First-principles data

The band of the antisymmetric Si-N stretch of NH2 bonded to two Si (one mode per cell) at the reacting site after the step N-MoCl4* + NH3 → N-MoCl3(NH2)* + HCl (earlier: MoCl5 binds at N-H and loses Cl as HCl; one surface proton had also moved) on β-Si3N4(0001) with 6.0 NH2 and 6.0 NH per nm² (1.5 nm² cell) was studied in r²SCAN+rVV10 (remark: such values missed their lab check in r2SCAN+rVV10; the product may have lower forms; less sure, as it couples to atoms that were held), where its ν̃_harm equals 729 cm⁻¹ and its harmonic frequency with H replaced by D equals 680 cm⁻¹.
Within RPBE at r²SCAN's lattice, the (S_O–V_Si) defect complex in alpha-quartz silicon(IV) oxide in P3_221 (charge 0, C1 symmetry, local vibrational mode: the 2nd highest of 2, mostly of atoms other than the defect's S, in a phonon gap) (remark: its lab check passed, but had no case like this; the defect's name may not fit its relaxed structure) is found to have a ν_harm of 870 cm⁻¹.
The (Ta_Hf–H_i) defect complex in o-hafnium(IV) oxide in Pca2_1 (charge -1, C1 symmetry, local vibrational mode: the 3rd highest of 3) was studied in HSE06 at r²SCAN's lattice, where its ν_harm equals 1025 cm⁻¹.
Within r²SCAN, the (Al_Ga–O_i) defect complex in monoclinic InGaZnO4 (indium gallium zinc oxide) in P2/m (Ga and Zn ordered in rows, charge -2, C1 symmetry, local vibrational mode: the 3rd highest of 3 found about its light atoms) (remark: its lab check passed, but had no case like this; the structure may be metastable in r2SCAN; may lie within the host's longitudinal optical band) is found to have a ν_harm of 705 cm⁻¹.
The band of the Si-F stretch of F bonded to Si (mixed with the Si-F stretch of F bonded to Ru and Si; the lower in wavenumber of 2 such; one mode per cell) at the reacting site before the step F* + SiF3* → SiF4 (earlier: SiF4 dissociates at its bond to F) on bare Ru(0001) (1.0 nm² cell) was studied in rev-vdW-DF2 (remark: such values missed their lab check in r2SCAN+rVV10), where its ν̃_harm equals 741 cm⁻¹.
Within PBEsol, the band of the symmetric Ir-O stretch of OH bonded to two Ir (one mode per cell) at the reacting site before the step OH* → O* + H* (earlier: OH is adsorbed alone) on bare Ir(111) (1.0 nm² cell) (remark: such values missed their lab check in r2SCAN+rVV10) is found to have a ν̃_harm of 437 cm⁻¹.
Within r²SCAN, the (Si_Ga–N_i) defect complex in wurtzite gallium mononitride (charge +1, Cs symmetry, local vibrational mode: the 3rd highest of 11, mainly a stretch of N-Si) is found to have a ν_harm of 832 cm⁻¹, a wavenumber ν̃ in the harmonic approximation (Si-30 replacing Si-28 on the defect's Si site) of 825 cm⁻¹ and a harmonic wavenumber after ¹⁴N → ¹⁵N isotope substitution at an N site 1.76 Å from the defect Si atom of 815 cm⁻¹.
Magnesium incorporated on the silicon sublattice neighboring vanadium incorporated on the silicon sublattice in 4H-carborundum in P6_3mc (4H polytype, charge -2, C1 symmetry, local vibrational mode: the 2nd highest of 4, mostly of atoms other than the defect's Mg, in a phonon gap) was studied in RPBE at r²SCAN's lattice (remark: its lab check passed, but had no case like this), where its ν_harm equals 694 cm⁻¹.
Within PBEsol, the band of the antisymmetric deformation of CH3 bonded to Si and W (mixed with the umbrella of CH3 bonded to N; the higher in wavenumber of 2 such; 2 modes per cell) at the reacting site after the step SiMe3(NMe2) → SiMe3* + NMe2* on W(110) (clean) (1.1 nm² per periodic cell) (remark: such values missed their lab check in r2SCAN+rVV10; the product may have lower forms) is found to have an intensity-weighted mean harmonic frequency of 1412 cm⁻¹.
Within r²SCAN+rVV10, the band of the Hf-N stretch of N bonded to two C and Hf (mixed with the rock of CH3 bonded to N; symmetric N-C stretch of CH3 bonded to N; 2 modes per cell) at the reacting site after the step Si-H* + HfCp(NMe2)3 → Si-Hf(C5H5)(NMe2)2* + HNMe2 on hydrogen-terminated silicon (100)-(2×1) with one hydrogen atom at each end of every dimer (1.2 nm² per periodic cell) (remark: the product may have lower forms) is found to have an intensity-weighted mean harmonic frequency of 541 cm⁻¹ and a harmonic frequency with H replaced by D of 479 cm⁻¹.
The band of the C-H stretch of CH2 bonded to C and N (the higher in wavenumber of 2 such; one mode per cell) at the reacting site after the step Hf(NEtMe)4 → Hf(NEtMe)3* + NEtMe* on unpassivated Ge(100) reconstructed into asymmetric dimers with p(2×2) periodicity (1.3 nm² per periodic cell) was studied in r²SCAN+rVV10 (remark: the product may have lower forms), where its ν̃_harm equals 3022 cm⁻¹, its anharmonic wavenumber ν̃_anh (Morse approximation) equals 2889 cm⁻¹ and its harmonic frequency with H replaced by D equals 2232 cm⁻¹.
Within r²SCAN+rVV10, the band of the rock of CH3 bonded to Al and Rh (the higher in wavenumber of 2 such; one mode per cell) at the reacting site before the step Cl* + AlMe2* → AlMe2Cl (earlier: AlMe2Cl monomer dissociates at its bond to Cl) on Rh(111) (clean) (1.0 nm² per periodic cell) (remark: such values missed their lab check in r2SCAN+rVV10) is found to have a ν̃_harm of 725 cm⁻¹ and a harmonic frequency with H replaced by D of 546 cm⁻¹.